Computed values

formula, symmetry, case, functional, V/N [Å³ per atom]
Cs2SrCl4, I4/mmm, -, hybrid DFT (HSE06), 40.1
SrMgZn2F8, Cmmm, +1.6% biaxial strain in the (001) plane, PET-MAD-S 1.6 (machine-learned potential), 13.3
Ba4LiZn, P4/mmm, -, vdW-DF-cx, 42.7
ZrTaSn, P4/nmm, -, DFT (r2SCAN), 21.1
InAl4N3As2, R3m, -, vdW-DF2, 17.2
SrCd2O3, P-3m1, -, PET-OMAD-S (machine-learned potential), 14.0
pyrochlore Lu2Ti2O7, Fd-3m, -, PET-OMAD-S+D3(BJ) (machine-learned potential), 11.2
NbAuLi, Cmme, P = 12 GPa, r2SCAN+rVV10+SOC, 14.3
SrH2PbO2BrCl, Cm, +1% uniaxial strain parallel to [100], DFT (PBEsol), 18.2
GaAl2As2Sb, Imm2, -, DFT (r2SCAN), 24.8
Mg2SiGeAs4, I-4, -, hybrid DFT (HSE06), 24.1
Ti4InC2S, P-6m2, -, MS0, 13.7
Ti2MoAlC2, P63mc, -, hybrid DFT (HSE06), 12.2
Zr3NbPd8, C2/m, -, PET-MAD-S 1.6 (machine-learned potential), 16.8
La2Cu3Si, Pmm2, -, hybrid DFT (HSE06), 21.7
HfPdZn2, P4/mmm, -, hybrid DFT (HSE06), 16.6